First-principles data

| compound | symmetry | functional | DOS at E_F with SOC [per eV per atom] |
|---|---|---|---|
| Au6ZnSn2 | Cmmm | r2SCAN | 0.38 |